Calculated properties

r2SCAN meta-GGA gives a neutral molybdenum antisite on the aluminum site (Mo_Al) (14-fold site) in Al3Mo2V2 (space group R-3m) (supercell size: 28 atoms) (remark: doubtful: the result may have an error that comes from the set-up or the analysis) a mean outward NN displacement Δr around the defect of -0.003 Å. r2SCAN meta-GGA gives a neutral La-on-Zr antisite in LaZrTaN3 (space group P21/m) (24-atom cell) a mean outward NN displacement Δr around the defect of 0.135 Å and a greatest distance moved by any host atom of 0.151 Å. r2SCAN meta-GGA gives a neutral iron-site vacancy (VFe) (site 3 of 3) in Fe12Zr (space group Immm) (supercell size: 26 atoms) a mean outward NN displacement Δr around the defect of -0.023 Å and a greatest distance moved by any host atom of 0.150 Å. r2SCAN meta-GGA gives a neutral iron-site vacancy (VFe) in Fe2Ba3O5Te (space group P4/mmm) (supercell size: 33 atoms) (remark: not the ground state) a mean outward NN displacement Δr around the defect of 0.287 Å and a greatest distance moved by any host atom of 0.344 Å. r2SCAN meta-GGA gives a neutral gallium antisite on the platinum site (GaPt) in Ga3PtZr2 (space group P63/mmc) (supercell size: 36 atoms) a mean outward NN displacement Δr around the defect of 0.066 Å and a greatest distance moved by any host atom of 0.067 Å. r2SCAN meta-GGA predicts that a neutral Ba-on-Sr antisite in Ba2SrCa (space group P4mm) (32-atom cell) has a mean outward NN displacement Δr around the defect of 0.022 Å and a greatest distance moved by any host atom of 0.036 Å. r2SCAN meta-GGA predicts that a neutral palladium antisite on the scandium site (PdSc) (site 2 of 2) in Pd12Sc3Sb (space group P4/mmm) (supercell size: 32 atoms) has a mean outward NN displacement Δr around the defect of -0.014 Å and a greatest distance moved by any host atom of 0.191 Å. r2SCAN meta-GGA gives a neutral copper-site vacancy (VCu) in Cu2La2Mg (space group P4/mbm) (supercell size: 30 atoms) (remark: doubtful: the result may have an error that comes from the set-up or the analysis) a mean outward NN displacement Δr around the defect of 0.059 Å. r2SCAN meta-GGA predicts that a neutral Bi vacancy (site 1 of 3) in Ba2YAg3Bi4 (space group P-4m2) (30-atom cell) has a mean outward NN displacement Δr around the defect of -0.098 Å and a greatest distance moved by any host atom of 0.186 Å. DFT (PBEsol) predicts that a neutral nitrogen-site vacancy (VN) in CeBaN2 (space group P63/mmc) (supercell size: 32 atoms) has a mean outward NN displacement Δr around the defect of 0.083 Å and a greatest distance moved by any host atom of 0.087 Å. r2SCAN meta-GGA gives a neutral gold antisite on the indium site (AuIn) in InAuY (space group P31m) (supercell size: 27 atoms) a mean outward NN displacement Δr around the defect of 0.062 Å and a greatest distance moved by any host atom of 0.123 Å. r2SCAN meta-GGA gives a neutral gallium antisite on the silicon site (GaSi) in Ga3Ba2Si (space group Fmmm) (supercell size: 24 atoms) a mean outward NN displacement Δr around the defect of 0.009 Å and a greatest distance moved by any host atom of 0.029 Å. r2SCAN meta-GGA gives a neutral cadmium-site vacancy (VCd) (next to 4 Te) in Hg2Cd3SeTe4 (space group R3m) (supercell size: 40 atoms) a mean outward NN displacement Δr around the defect of -0.264 Å and a greatest distance moved by any host atom of 0.381 Å. r2SCAN meta-GGA predicts that a neutral niobium-site vacancy (VNb) (site 2 of 3) in Mo4Nb3 (space group R3m) (supercell size: 28 atoms) has a mean outward NN displacement Δr around the defect of -0.033 Å and a greatest distance moved by any host atom of 0.111 Å. r2SCAN meta-GGA gives a neutral strontium-site vacancy (VSr) in ZrSrGeO5 (space group C2/c) (supercell size: 32 atoms) a mean outward NN displacement Δr around the defect of 0.093 Å and a greatest distance moved by any host atom of 0.402 Å. r2SCAN meta-GGA gives a neutral Lu vacancy in Lu4Ru7Ge6 (space group Im-3m) (34-atom cell) a mean outward NN displacement Δr around the defect of -0.120 Å and a greatest distance moved by any host atom of 0.161 Å. r2SCAN meta-GGA predicts that a neutral iridium antisite on the bismuth site in Bi2AgIrO8 (space group P2/m) (periodic cell with 24 atoms) has a mean outward NN displacement Δr around the defect of -0.220 Å and a greatest distance moved by any host atom of 0.372 Å. r2SCAN meta-GGA predicts that a neutral Si-on-Rh antisite in LaRhSiN (space group P4/nmm) (32-atom cell) has a mean outward NN displacement Δr around the defect of 0.070 Å and a greatest distance moved by any host atom of 0.071 Å. HSE06 hybrid DFT gives a neutral O vacancy (site 1 of 5) in Ca2VMnO7 (space group Cm) (33-atom cell) a mean outward NN displacement Δr around the defect of 0.146 Å and a greatest distance moved by any host atom of 0.734 Å. r2SCAN meta-GGA gives a neutral Ru-on-Al antisite (site 1 of 2) in Ti5Ru8Al3 (space group P2/m) (32-atom cell) a mean outward NN displacement Δr around the defect of 0.004 Å and a greatest distance moved by any host atom of 0.037 Å. r2SCAN meta-GGA gives a neutral manganese-site vacancy (VMn) in MnCu4Se4 (space group I-42m) (supercell size: 36 atoms) a mean outward NN displacement Δr around the defect of -0.059 Å and a greatest distance moved by any host atom of 0.134 Å. r2SCAN meta-GGA gives a neutral carbon-site vacancy (VC) in GeSi4C (space group Imm2) (supercell size: 30 atoms) a mean outward NN displacement Δr around the defect of -0.057 Å and a greatest distance moved by any host atom of 0.187 Å. r2SCAN meta-GGA predicts that a neutral antimony-site vacancy (VSb) (site 2 of 3) in Ga7P4Sb3 (space group Cm) (supercell size: 42 atoms) has a mean outward NN displacement Δr around the defect of -0.353 Å and a greatest distance moved by any host atom of 0.589 Å. DFT (PBEsol) predicts that a neutral potassium-site vacancy (VK) in TiNaK2OF5 (space group I4mm) (supercell size: 30 atoms) has a mean outward NN displacement Δr around the defect of 0.060 Å and a greatest distance moved by any host atom of 0.124 Å. r2SCAN meta-GGA predicts that a neutral phosphorus-site vacancy (VP) (site 2 of 4) in Al4P3As (space group Amm2) (supercell size: 32 atoms) has a mean outward NN displacement Δr around the defect of -0.142 Å and a greatest distance moved by any host atom of 0.562 Å. r2SCAN meta-GGA gives a neutral Zn vacancy (site 1 of 5) in Ca2Zn7Ga (space group P-4m2) (30-atom cell) a mean outward NN displacement Δr around the defect of -0.263 Å and a greatest distance moved by any host atom of 0.297 Å. r2SCAN meta-GGA gives a neutral arsenic-site vacancy (VAs) (site 4 of 4) in Al3In4As4Sb3 (space group Imm2) (supercell size: 28 atoms) a mean outward NN displacement Δr around the defect of -0.274 Å and a greatest distance moved by any host atom of 0.367 Å. r2SCAN meta-GGA predicts that a neutral rhodium-site vacancy (VRh) in Zn3Rh2Y (space group P6/mmm) (supercell size: 36 atoms) has a mean outward NN displacement Δr around the defect of -0.018 Å and a greatest distance moved by any host atom of 0.045 Å. DFT (PBEsol) predicts that a neutral nickel antisite on the tantalum site (NiTa) in Ni5Ta (space group F-43m) (supercell size: 24 atoms) has a mean outward NN displacement Δr around the defect of 0.004 Å and a greatest distance moved by any host atom of 0.035 Å. r2SCAN meta-GGA predicts that a neutral copper antisite on the zirconium site (CuZr) (next to 3 C) in CuZr4C2 (space group Cmcm) (supercell size: 28 atoms) has a mean outward NN displacement Δr around the defect of 0.043 Å and a greatest distance moved by any host atom of 0.226 Å. r2SCAN meta-GGA gives a neutral Te-on-Si antisite in Y8Si3PTe4 (space group R-3m) (32-atom cell) a mean outward NN displacement Δr around the defect of 0.155 Å and a greatest distance moved by any host atom of 0.163 Å. r2SCAN meta-GGA predicts that a neutral aluminum-site vacancy (VAl) in AlB3N4 (space group P-43m) (supercell size: 64 atoms) has a mean outward NN displacement Δr around the defect of -0.018 Å and a greatest distance moved by any host atom of 0.056 Å.